Simulation summary

H-terminated Si(110) (apart from the reaction site), band of the bend of SiH bonded to three Si (4 modes per cell) at the reacting site after the step SiHCl3(g) → SiHCl2* + Cl* (at two bonded surface atoms (bare Ge and bare Ge)), 1.3 nm² surface cell; rev-vdW-DF2 (remark: not checked against measurements; the product may have lower forms); surface-normal component of the infrared intensity per cell 2.6 km/mol